First-principles data

Crystal; Symmetry; Theory; Result
cubic TcTeS; No. 216; DFT-r2SCAN; "interband ε2 (3 eV) 17; interband ε2 (5 eV) 8.4"
V2MnGa; Immm; DFT-r2SCAN; "interband ε2 (3 eV) 22; interband ε2 (5 eV) 9.4"
orthorhombic Cu4HfY2Ge4; No. 71; DFT-r2SCAN; "interband ε2 (3 eV) 17; interband ε2 (5 eV) 9.3"
hexagonal NiMgCa; No. 189; DFT-r2SCAN; "interband ε2 (3 eV) 6.8; interband ε2 (5 eV) 2.2"
orthorhombic InAg5; No. 65; DFT-r2SCAN; "interband ε2 (3 eV) 4.4; interband ε2 (5 eV) 3.3"
tetragonal GaRu5Mg2P2; No. 127; DFT-r2SCAN; "interband ε2 (3 eV) 10; interband ε2 (5 eV) 7.9"
rhombohedral RhSrSi2; No. 166; DFT-r2SCAN; "interband ε2 (3 eV) 5.4; interband ε2 (5 eV) 5.7"
Zr6Zn23Si; Fm-3m; DFT-r2SCAN; "interband ε2 (3 eV) 19; interband ε2 (5 eV) 9.7"
tetragonal Ga3Ni4MgLa2; No. 115; DFT-r2SCAN; "interband ε2 (0.5 eV) 104; interband ε2 (0.75 eV) 52; interband ε2 (1 eV) 25; interband ε2 (1.25 eV) 19; interband ε2 (1.5 eV) 18; interband ε2 (2 eV) 16"
orthorhombic Cd2HgO3; No. 44; DFT-r2SCAN; "interband ε2 (0.5 eV) 5.8; interband ε2 (0.75 eV) 4.9; interband ε2 (1 eV) 4.1; interband ε2 (1.25 eV) 3.5; interband ε2 (1.5 eV) 3.1; interband ε2 (2 eV) 2.6"
tetragonal SnRhNiMn; No. 119; DFT-r2SCAN; "interband ε2 (0.5 eV) 21; interband ε2 (0.75 eV) 10; interband ε2 (1 eV) 8.6; interband ε2 (1.25 eV) 8.8; interband ε2 (1.5 eV) 12; interband ε2 (2 eV) 13"
Sc6Ag5In; Cmmm; DFT-r2SCAN; "interband ε2 (0.5 eV) 65; interband ε2 (0.75 eV) 19; interband ε2 (1 eV) 11; interband ε2 (1.25 eV) 11; interband ε2 (1.5 eV) 11; interband ε2 (2 eV) 9.0"
tetragonal Au4ScCa; No. 123; DFT-r2SCAN; "interband ε2 (0.5 eV) 16; interband ε2 (0.75 eV) 17; interband ε2 (1 eV) 16; interband ε2 (1.25 eV) 17; interband ε2 (1.5 eV) 21; interband ε2 (2 eV) 14"
La7Ni16; I-42m; DFT-r2SCAN; "interband ε2 (3 eV) 18; interband ε2 (5 eV) 8.7"
orthorhombic Ga2Au2Sc5; No. 64; DFT-r2SCAN; "interband ε2 (0.5 eV) 63; interband ε2 (0.75 eV) 63; interband ε2 (1 eV) 48; interband ε2 (1.25 eV) 32; interband ε2 (1.5 eV) 20; interband ε2 (2 eV) 12"
tetragonal Pt2Pd2SeS3; No. 115; DFT-r2SCAN; "interband ε2 (0.5 eV) 1.7; interband ε2 (0.75 eV) 1.1; interband ε2 (1 eV) 1.2; interband ε2 (1.25 eV) 4.8; interband ε2 (1.5 eV) 7.6; interband ε2 (2 eV) 15"
orthorhombic Cu2PtIr3B3; No. 38; DFT-r2SCAN; "interband ε2 (3 eV) 14; interband ε2 (5 eV) 9.6"
tetragonal Sn4Ga3AuBa2; No. 115; DFT-r2SCAN; "interband ε2 (3 eV) 16; interband ε2 (5 eV) 5.6"
La4Pt3Ag; Pmm2; DFT-r2SCAN; "interband ε2 (0.5 eV) 49; interband ε2 (0.75 eV) 25; interband ε2 (1 eV) 19; interband ε2 (1.25 eV) 14; interband ε2 (1.5 eV) 12; interband ε2 (2 eV) 10"
Pt2AuAl; P4/mmm; DFT-r2SCAN; "interband ε2 (0.5 eV) 4.7; interband ε2 (0.75 eV) 16; interband ε2 (1 eV) 28; interband ε2 (1.25 eV) 47; interband ε2 (1.5 eV) 49; interband ε2 (2 eV) 35"
cubic Mn2CoS4; No. 227; DFT-r2SCAN; "interband ε2 (3 eV) 9.3; interband ε2 (5 eV) 6.0"
hexagonal ditungsten trinitride; -; r²SCAN+rVV10; "interband ε2 (3 eV) 12; interband ε2 (5 eV) 11"
Sr3Au9In2; Immm; DFT-r2SCAN; "interband ε2 (3 eV) 5.7; interband ε2 (5 eV) 5.3"
CaIr4Si2; P42/mnm; DFT-r2SCAN; "interband ε2 (3 eV) 20; interband ε2 (5 eV) 6.7"
tetragonal VGeAs; No. 129; DFT-r2SCAN; "interband ε2 (0.5 eV) 24; interband ε2 (0.75 eV) 18; interband ε2 (1 eV) 15; interband ε2 (1.25 eV) 16; interband ε2 (1.5 eV) 17; interband ε2 (2 eV) 24"
tetragonal Zn3Pt12W; No. 123; DFT-r2SCAN; "interband ε2 (3 eV) 19; interband ε2 (5 eV) 6.0"
Au4ZnGa2; R-3m; DFT-r2SCAN; "interband ε2 (3 eV) 7.7; interband ε2 (5 eV) 3.9"
tetragonal SnGaPt6; No. 123; DFT-r2SCAN; "interband ε2 (3 eV) 18; interband ε2 (5 eV) 8.4"
rhombohedral Zn3Ni4Mn; No. 166; DFT-r2SCAN; "interband ε2 (0.5 eV) 38; interband ε2 (0.75 eV) 23; interband ε2 (1 eV) 17; interband ε2 (1.25 eV) 17; interband ε2 (1.5 eV) 18; interband ε2 (2 eV) 16"
Ru2Rh3Pt4; C2/m; DFT-r2SCAN; "interband ε2 (3 eV) 16; interband ε2 (5 eV) 4.5"
mitrofanovite Pt3Te4; -; r²SCAN+rVV10; "interband ε2 (3 eV) 8.4; interband ε2 (5 eV) 6.8"
orthorhombic Pt8Y2B; No. 38; DFT-r2SCAN; "interband ε2 (3 eV) 13; interband ε2 (5 eV) 7.0"